Calculated properties

According to OFR2, trigonal Zn2CdBe3Se6 (P3m1, #156) has a mean electron mass of 0.19 electron masses.